DFT results

| formula | space group | system | method | result |
|---|---|---|---|---|
| VMo₂NbO₈ | P2/m | -0.5% (100) biaxial strain | DFT (r2SCAN) | a-axis length 4.854 Å; b-axis lattice constant 2.784 Å; lattice constant c 9.595 Å; mass density 5.939 g/cm³; avg. NN distance rNN 1.957 Å; shortest O–neighbor distance in the first coordination shell 1.916 Å |
| Pt₄S | P4̄2₁c | under an applied pressure of 5 GPa | DFT (r2SCAN) | a-axis length 5.164 Å; lattice constant c 5.611 Å; mass density 18.03 g/cm³; avg. NN distance rNN 2.332 Å; shortest S–neighbor distance in the first coordination shell 2.332 Å; distance from sulfur to the furthest atom in its first coordination sphere 2.563 Å |